DFT-r2SCAN predicts that tetragonal CuMg<sub>2</sub>AlSe<sub>4</sub> (102) in I-42m has a γ<sub>surf</sub> of 0.54 J/m².
DFT-r2SCAN predicts that tetragonal ZrNi<sub>4</sub>P<sub>2</sub> (221) in P4<sub>2</sub>/mnm (no spin) has a γ<sub>surf</sub> of 1.89 J/m².
DFT-r2SCAN gives the (11-20) surface of GdCdSn in P63/mmc a γ<sub>surf</sub> of 0.96 J/m².
DFT-r2SCAN gives the (001) surface of Na2NdP5O15 in Cc (remark: may be polar) a γ<sub>surf</sub> of 1.39 J/m².
DFT-r2SCAN predicts that tetragonal Ga<sub>2</sub>TeSe<sub>2</sub> (103) in I4<sub>1</sub>md has a γ<sub>surf</sub> of 0.51 J/m².
DFT-r2SCAN gives orthorhombic calcium scandate (201) in Cmce a γ<sub>surf</sub> of 0.98 J/m².
DFT-r2SCAN predicts that hexagonal Sc<sub>6</sub>TcBi<sub>2</sub> (10-10) in P-62m has a γ<sub>surf</sub> of 0.95 J/m².
DFT-r2SCAN predicts that monoclinic SrGa<sub>4</sub>O<sub>7</sub> (201) in C2/c has a γ<sub>surf</sub> of 1.20 J/m².
DFT-r2SCAN gives monoclinic Bi<sub>4</sub>MgO<sub>9</sub> (010) in P2/c a γ<sub>surf</sub> of 0.50 J/m².
r²SCAN+D4 predicts that orthorhombic ScSbTe<sub>3</sub> (001) in Pnma has a γ<sub>surf</sub> of 0.15 J/m².
DFT-r2SCAN gives the (112) surface of Sr5Al6O14 in Cmc21 (remark: may be polar) a γ<sub>surf</sub> of 1.28 J/m².
DFT-PBEsol gives Hf<sub>2</sub>AlC MAX phase (10-10) in P6<sub>3</sub>/mmc a γ<sub>surf</sub> of 2.08 J/m².
r²SCAN+rVV10 predicts that orthorhombic In<sub>5</sub>Te<sub>3</sub> (111) in Cmcm (remark: perhaps lowered by a distortion) has a γ<sub>surf</sub> of 0.33 J/m².
r²SCAN+rVV10 predicts that cubic Ca<sub>3</sub>ZnTe<sub>4</sub> (310) in P-43m has a γ<sub>surf</sub> of 0.46 J/m².
DFT-r2SCAN gives the (010) surface of CaBi2 in Cmcm a γ<sub>surf</sub> of 0.36 J/m².
r²SCAN+rVV10 predicts that orthorhombic PdIn<sub>6</sub>Sn<sub>2</sub> (102) in Amm2 has a γ<sub>surf</sub> of 0.69 J/m².